r2SCAN gives Hf2CBi (P6_3/mmc) a states at the Fermi level of 0.41 per eV per atom. r2SCAN predicts that ScAl2 (P63/mmc) has a states at the Fermi level of 0.56 per eV per atom. r2SCAN predicts that ScCo6Ga6 (Immm) has a states at the Fermi level of 0.50 per eV per atom. r2SCAN+U gives Ag7FeF12 (R-3) a states at the Fermi level of 0.26 per eV per atom. r2SCAN gives Rh4Ir4Pt5 (I4/m) a states at the Fermi level of 1.24 per eV per atom. r2SCAN+rVV10 predicts that Y2Sc3Sb2 (C2/m) has a states at the Fermi level of 0.58 per eV per atom. r2SCAN gives La6Rh4Pd (I-42m) a states at the Fermi level of 0.59 per eV per atom. r2SCAN gives CaMgAu4 (C2/m) a states at the Fermi level of 0.32 per eV per atom. r2SCAN predicts that ThPtAl (P-62m) has a states at the Fermi level of 0.33 per eV per atom. r2SCAN predicts that Sc2Fe2CP2 (C2/m) has a states at the Fermi level of 0.48 per eV per atom. r2SCAN+rVV10 predicts that BaSbI (Cmcm) has a states at the Fermi level of 0.13 per eV per atom. r2SCAN predicts that TiGeSe (P4/nmm) has a states at the Fermi level of 0.24 per eV per atom. r2SCAN predicts that W2NiIr (Pmm2) has a states at the Fermi level of 0.61 per eV per atom. r2SCAN gives Au4Zn3Al (I4/mmm) a states at the Fermi level of 0.21 per eV per atom. r2SCAN gives Ti3VNi2 (Pmma) a states at the Fermi level of 0.86 per eV per atom. r2SCAN predicts that CrAu6Zn2 (P-1) has a states at the Fermi level of 0.29 per eV per atom. r2SCAN predicts that SrNbO3 (Pnma) has a states at the Fermi level of 0.26 per eV per atom. r2SCAN predicts that Zr3RhO (Cmcm) has a states at the Fermi level of 0.46 per eV per atom. r2SCAN predicts that Ti3Mo2Zn (Cmmm) has a states at the Fermi level of 0.83 per eV per atom. r2SCAN gives Y2HfN3 (Immm) a states at the Fermi level of 0.18 per eV per atom. r2SCAN predicts that Ca4LaS5 (I4/mmm) has a states at the Fermi level of 0.16 per eV per atom. r2SCAN+rVV10 predicts that Rb2PtI5 (Cmmm) has a states at the Fermi level of 0.082 per eV per atom. r2SCAN gives Sc4AgAuGa2 (R-3m) a states at the Fermi level of 0.53 per eV per atom. r2SCAN gives FePd4Cu4 (I4/mmm) a states at the Fermi level of 0.36 per eV per atom.